Calculated properties

[hybrid DFT (HSE06)] ordered RuI1.5Cl1.5 (Pm): calculated minimum direct band gap = 0.89 eV, calculated SOC-corrected band gap = 0.79 eV, calculated lowest direct bandgap including spin-orbit interaction = 0.87 eV
[DFT (r2SCAN)] TaNiAl (Amm2): electronic density of states at the Fermi level N(E_F) = 0.77 per eV per atom
[r2SCAN+U] CrTiWO6 (P42nm): electron occupation of the 2p subshell per oxygen atom = 4.9, band center ε_2p − E_VBM of occupied O states = -4.21 eV
[DFT (r2SCAN)] Sr2Pd4CuSb3 (P-4m2): volume = 22 Å³ per atom